Within transition-state theory on optB88-vdW//r²SCAN+rVV10, 3-hexyne adsorbed on wurtzite CoO(0001) with 5.7 bridging OH per nm² (a model of cobalt's native oxide) (1.40 nm² cell, gas at 10 Pa) (remark: not checked against measurements; this method nearly closes the oxide's gap) is found to have a log10 of the equilibrium fractional coverage by the intact molecule at 250 °C, ignoring reactions of -6.1.
Within optB88-vdW//rev-vdW-DF2, the decomposition of Al(CH3)3* to Al(CH3)2* + CH3* on the (111) face of Al3Sc terminated by both aluminum and scandium and carrying 16.4 Al adatoms per square nanometer (in-plane cell area 1.16 nm²) (remark: the same calculation in rev-vdW-DF2 missed its lab check on clean surfaces' barriers; the surface itself rearranges; only an estimate, as no saddle converged; the top lies below the separated reactants or products) is found to have a saddle-point energy with respect to the gaseous reactant of -1.24 eV and an ETS(covered) − ETS(clean), both relative to the gas phase of -0.38 eV.
The reaction [C5H7O2]* + Ru(tmm)(CO)3 → [C5H7O2]Ru(tmm)(CO)2* + CO (Ru(tmm)(CO)3 = tricarbonyl(trimethylenemethane)ruthenium) at a full inhibitor layer of acetylacetone (enol) (bound by Hacac → C5H7O2* + ½ H2; 2.5 per nm²) on bare Ru(0001) slab (A = 1.57 nm² per cell) was studied in r²SCAN+rVV10 (remark: not checked against measurements), where its apparent barrier (transition state vs. separated reactants) equals 1.06 eV, its activation energy from the adsorbed state equals 1.67 eV, its final-state energy with products adsorbed, relative to reactants at infinite separation equals 0.83 eV and its reaction energy between isolated reactants and isolated products equals 1.05 eV.
Within r²SCAN, an O atom (neighbours Zn at 1.87 Å (which has 4 O), In at 2.03 Å (5 O), In at 2.14 Å (6 O); 2.9 Å from the defect) at an O vacancy (charge +2; the missing O was bonded to 2 In and 1 Ga; nearest metals In at 2.2 Å, Ga at 2.5 Å, Zn at 3.2 Å, Zn at 3.3 Å and In at 3.3 Å) in amorphous indium gallium zinc oxide with an atomic ratio of In:Ga:Zn = 5:1:6 (remark: such values missed their lab check; a learned potential made the glass; includes a lasting rearrangement of the glass) is found to have a ¹⁷O quadrupole coupling constant (C_Q) of 3.54 MHz and a quadrupole asymmetry parameter η of 0.87.